DFT results

clean amorphous InGaZnO4, surface Zn atom (bonded to 3 O, and to O of the adsorbate; 0.7 Å below the adsorbate-free surface's top heavy atom; one of 3 alike) beside reacted Si(OEt)4 (split into C6H15O3Si (on O and Zn) and C2H5O (on Zn)), coverage 0.86 per nm² | r2SCAN ΔSCF on r2SCAN+rVV10 geometries (remark: its lab check passed, but had no case like this; one small patch, and a learned potential made the glass; other products may be lower) | Zn 2p3/2 chemical shift referenced to the substrate's own Zn 2p3/2 line 0.45 eV | initial-state part of BE(Zn 2p3/2) − BE(substrate Zn 2p3/2) 0.11 eV | final-state contribution to the Zn 2p3/2 core-level shift relative to the substrate peak 0.34 eV